First-principles data

ZnRh2NiC (space group P4/mmm) | rev-vdW-DF2 | formation energy -0.12 eV per atom
Ag2ZnSiO4 (space group I-42m) | DFT (PBEsol) | formation energy -1.41 eV per atom
Pd3Cd2 (space group I4/mmm) | PET-OMat-S (machine-learned potential) | formation energy -0.34 eV per atom
LaCo2SiAs (space group I4mm) | mBEEF (remark: doubtful: it includes the strain energy of another functional's geometry) | formation energy -0.76 eV per atom
In2GaAlAsSb3 (space group Cm) | DFT (r2SCAN) | formation energy -0.28 eV per atom
MgCd2Te3 (space group P3m1) | GAM | formation energy -0.41 eV per atom
AgCuAl6 (space group Cmmm) | PET-OMAD-S (machine-learned potential) | formation energy -0.05 eV per atom
CdZnAlIn3O8 (space group R3m) | DFT (r2SCAN) | formation energy -1.88 eV per atom
Ca2MgSe3 (space group P-3m1) | SevenNet-0 (machine-learned potential) | formation energy -1.74 eV per atom
SrCdAsI (space group R-3m) | HSE06+D3(BJ) | formation energy -1.29 eV per atom
MgHg2SSe2 (space group P3m1) | DFT (PBEsol) | formation energy -0.47 eV per atom
LaAl2C2 (space group P-3m1) | rMS-RPBEl | formation energy -0.31 eV per atom
ordered HgSe0.5S0.5 (space group C2/m) | DFT (PBEsol) | formation energy -0.12 eV per atom
Nb4Ag3 (space group P6/mmm) | r2SCAN+rVV10 (remark: doubtful: it includes the strain energy of another functional's geometry) | formation energy 0.31 eV per atom
ScRhCuZn (space group F-43m) | hybrid DFT (HSE06) | formation energy -0.58 eV per atom
lithium hexafluoroplumbate(IV) (Li2PbF6) (space group P-31m) | DFT (r2SCAN) | formation energy -2.66 eV per atom